DFT results

## 4H-silicon carbide (space group P6₃mc, no. 186), Mg_Si-Be_Si, 4H polytype, charge -2, on the Si site with 4 C at 1.88 to 1.89 Å, atom: Be with 4 C at 1.77 to 2.11 Å, part of the defect
r2SCAN ΔSCF results
remark: such values missed their lab check, which had only other elements; the ground state's spin is unsure; functionals differ on Be's initial-state shifts
initial-state component of the Be 1s XPS chemical shift, referenced to beryllium substituting for silicon in the -2 charge state: 0.19 eV
final-state contribution to the Be 1s core-level shift relative to Be on the Si site in charge state -2: 0.03 eV